P-31m BaSb2O6(11-20) on P-4m2 AlInAs2(001) [zincblende (100)] by r2SCAN+rVV10 -> work of separation 0.77 J/m², shortest distance across 2.13 Å, interface dipole 0.08 eV
LaMg₂(100) (Fd3̄m) grown on MgO(100) (Fm3̄m) by r2SCAN+rVV10 (remark: this method failed a lab check: work of separation) -> work of separation 0.63 J/m²
CeO₂(111) (Fm3̄m) grown on La₂O₃(0001) (P3̄m1) by r2SCAN+rVV10 -> work of separation 2.13 J/m², shortest distance across 2.36 Å, interface dipole 0.96 eV
Ti₃AlC₂(0001) (P6₃/mmc) grown on LaMg₂(111) (Fd3̄m) by r2SCAN+rVV10 -> work of separation 2.65 J/m², shortest distance across 3.04 Å, contact potential 0.93 eV
KF(100) (Fm3̄m) grown on Bi₂Se₃(0001) (R3̄m) by r2SCAN+rVV10 -> work of separation 0.19 J/m², shortest distance across 3.38 Å, interface dipole -0.07 eV
HfO₂(110) (Fm3̄m) grown on SiB₃(010) (Imma) by r2SCAN+rVV10 -> work of separation 1.51 J/m², shortest distance across 1.74 Å, interface dipole -2.13 eV
Pm-3m Ni3Si(111) on P4/nmm LaOF(101) by r2SCAN+rVV10 (remark: this method failed a lab check: work of separation) -> work of separation 1.25 J/m²
CrN(100) (Fm3̄m) grown on RbMnF₃(100) (Pm3̄m) by r2SCAN+rVV10 -> work of separation 1.88 J/m², shortest distance across 2.07 Å, interface dipole 1.05 eV
Cu₂ZnGeS₄(001) (I4̄2m) grown on AlGa₃N₄(010) (Cm) [wurtzite (11-20)] by r2SCAN+rVV10 -> work of separation 1.26 J/m², shortest distance across 1.94 Å, interface dipole -0.57 eV
La₂Hf₂O₇(110) (Fd3̄m) grown on Cs₂ZrCl₆(110) (Fm3̄m) by r2SCAN+rVV10 -> work of separation 0.52 J/m², shortest distance across 3.04 Å, interface dipole -0.29 eV
B-terminated NbB₂(0001) covered by Ru(0001) by r2SCAN+rVV10 -> work of separation 5.07 J/m², work of adhesion (at most twice the metal's surface energy) 5.07 J/m², contact angle 56 degrees, spacing 1.86 Å
Y₂MoO₆(100) (C2/c) grown on ZrS₃(001) (P2₁/m) by r2SCAN+rVV10 -> work of separation 0.36 J/m², shortest distance across 2.84 Å, interface dipole 0.19 eV
TiN(001) on IrSi(010) (MnP structure) by r2SCAN+rVV10 -> work of separation 2.20 J/m², work of adhesion (at most twice the metal's surface energy) 2.20 J/m², contact angle 77 degrees, spacing 2.07 Å
MoB₂(011̄2) covered by Cu₃Au(111) by r2SCAN+rVV10 -> work of separation 3.51 J/m², work of adhesion (at most twice the metal's surface energy) 3.26 J/m², contact angle 0 degrees, spacing 1.70 Å
TiW(110) (Fd3̄m) [bcc (110)] grown on HfSiO₄(101) (I4₁/amd) by r2SCAN+rVV10 (remark: this method failed a lab check: work of separation) -> work of separation 1.93 J/m²
SnSe(010) (Cmcm) grown on CuAlTe₂(001) (I4̄2d) by r2SCAN+rVV10 -> work of separation 0.21 J/m², shortest distance across 3.67 Å, interface dipole -0.31 eV